AlIn3N4 (space group Cm) | PET-MAD-S 1.6 (machine-learned potential) | formation enthalpy: -0.44 eV per atom
BaSrHfZrO6 (space group F-43m) | PBE | formation enthalpy: -3.33 eV per atom